DFT results

Task: estimate the r²SCAN+D3(BJ) result for a 2D form of Bi2Se2Te (two layers, parallel, Se over Se).
Answer: E_vac − E_CBM 4.69 eV

Q: What does r2SCAN give for CuAu-ordered GaInSb2 (1 + 1 superlattice) (remark: doubtful)?
A: The Debye temperature from elastic wave velocities is 218.2 K.

Task: estimate the PBE result for LaTaO4 (C2/c) (remark: doubtful).
Answer: harmonic mean of the directional hole effective masses 2.117 m0

Q: What does r2SCAN give for a 2D form of ferrous iodide?
A: The net magnetization is 1.33 μB per atom.